Computed values

Task: estimate the DFT (r2SCAN) result for Co4P6N12S (I-43m, no. 217).
Answer: volume 11.9 Å³/atom

Task: estimate the PET-MAD result for Li2Sr3Ni3P2(0001) (R-3m, no. 166).
Answer: transition-state energy for splitting N2 by a learned potential, which relaxed the structures 3.24 eV, adsorption energy of whole N2 by a learned potential, which relaxed the structures -0.38 eV and energy of N2's fragments side by side by a learned potential, which relaxed the structures 2.18 eV

Q: What does DFT (PBE) give for Th4CN3(310) (Pm-3m, no. 221)?
A: The surface energy is 1.34 J/m2.

Task: estimate the DFT (r2SCAN) result for Rh4Ga5 (C2/m).
Answer: density 9.67 g/cm³, energy above competing phases 16 meV/atom, cohesive energy 4.66 eV/atom and states at Fermi level 0.41 per eV per atom

Q: What does counterpoise-corrected MP2/CBS with CCSD(T) correction for pairs and strains give for simulated (HF)2(NH2F)?
A: The binding per molecule is 24.2 kJ/mol.

Task: estimate the RPBE adsorption energies and vibrations in a desorption rate by detailed balance result for Pt/Ir(111) at 150 °C.
Answer: desorption temperature 276 K

Q: What does DFT (r2SCAN) give for Cu7Sn2S8 (Pm, no. 6)?
A: The net moment is 0.00 μB/atom.

Q: What does DFT (r2SCAN) give for Li2BeO2 (I-42d, no. 122)?
A: The density is 2.36 g/cm³, the energy above competing phases is -9 meV/atom and the cohesive energy is 4.92 eV/atom.

Q: What does VASP (PBEsol with hybrid band edges) give for BAs, doped with 10^19.65 cm⁻³ Be, grown at 900 °C with anion share 0 and 10^−1 bar of hydrogen, annealed at 700 °C?
A: The log10 of the holes per cm³ is 19.65, the acceptor level is 0.0474 eV, the log10 of the compensating charge per cm³ is 13.08, the log10 of the solubility per cm³ is 19.22 and the supersaturation is 0.207 eV.

Task: estimate the RPBE result for Rh4Ir2P(100) (P4/mmm, no. 123).
Answer: adsorption energy of N by RPBE -0.26 eV, adsorption energy of O by RPBE 0.34 eV and adsorption energy of N less that of O by RPBE -0.60 eV

Q: What does RPBE give for the (011) surface of NpTe2 (Immm)?
A: The adsorption energy of H by RPBE is 0.64 eV.

Q: What does r2SCAN+U give for CuCrVO7 (P1)?
A: The density is 3.47 g/cm³.

Task: estimate the DFT (PBE) result for Ce2Ir5B2(0001) (R-3m, no. 166).
Answer: surface energy 1.99 J/m2

Task: estimate the the study of a defect in DD-RSH-CAM (on r2SCAN's structures) result for a hydrogen interstitial (H(i)) in RbLiZnO2 (C2/c, no. 15).
Answer: interstitial hydrogen's donor level below the conduction-band bottom, by DD-RSH-CAM 1.12 eV, defect's acceptor level by DD-RSH-CAM, above the valence-band top 4.80 eV and defect's deepest level by DD-RSH-CAM, from the nearer band edge 1.12 eV

Q: What does DFT (PBE) give for AgZn (B2) at Zn richness 0.32?
A: The mean work function is 4.39 eV, the spread of the work function is 97 meV and the mean surface stress is 1.13 N/m.

Task: estimate the r2SCAN+U result for a neutral O vacancy in KVTeO6 (Ima2) (O-rich).
Answer: defect formation energy 2.29 eV

Task: estimate the r2SCAN+rVV10 result for AgGeIO6 (P312).
Answer: density 5.90 g/cm³, energy above competing phases 53 meV/atom and cohesive energy 3.66 eV/atom

Q: What does PBEsol, at the ground state's structure give for orthorhombic CsCaI3 (Pnma)?
A: The estimated depth of Ce³⁺'s 5d level below the conduction band is 1.86 eV.

Task: estimate the DFT (r2SCAN) result for MgAu8 (C2/m, no. 12).
Answer: density 16.89 g/cm³, energy above competing phases 22 meV/atom, cohesive energy 3.40 eV/atom and states at Fermi level 0.28 per eV per atom

Task: estimate the DFT code (r2SCAN) result for the Ti contact to GaAs(110) with 2 monolayers of interfacial MgS.
Answer: electron barrier 1.06 eV

Task: estimate the r2SCAN+rVV10 result for inverse perovskite Ba3PbO(110).
Answer: surface energy 0.64 J/m2

Q: What does our DFT code (LDA, rigid bands) give for H|Ge2|CN with 14.5×10¹² holes per cm²?
A: The Stark shift of the gap is -28 meV.

Task: estimate the r2SCAN+rVV10 result for Mg2SnSe4 (I-4, no. 82).
Answer: density 4.17 g/cm³ and cohesive energy 3.53 eV/atom

Q: What does r2SCAN+rVV10 give for LaSnI (I4/mmm, no. 139)?
A: The volume is 32.1 Å³/atom.